| Crystal | Case | Functional | Remark | Electric quadrupole coupling constant C_Q of the O-17 nucleus [MHz] |
|---|---|---|---|---|
| reduced-density amorphous InGaZnO₄ (ρ = 4.75 g cm⁻³) | O atom (bonded to 2 In and 1 Ga; 2.40 Å from the defect) at interstitial H (charge -1; as H on metal; nearest metals Ga at 1.5 Å, In at 3.0 Å, Ga at 3.2 Å, Ga at 3.4 Å and Ga at 3.5 Å) | HSE06 on r2SCAN geometries | such values missed their lab check; a learned potential made the glass; usually not the lowest form at this charge | 3.68 |